Calculated properties

According to r2SCAN+rVV10 on r2SCAN geometries, one impact of a neutral 25 eV Ar atom on (100)-oriented Si slab with a 2×1 reconstruction and every dimer atom singly terminated by F (incident along the normal, on a line that passes 1.28 Å from F 1.5 Å above the top and 1.26 Å from Si at the top, slab at 0 K) (remark: not checked against measurements; one trajectory, not a mean) has a lasting change in total energy on going from the undisturbed target and free incident particle to the relaxed target plus any departed particles at rest of 1.73 eV.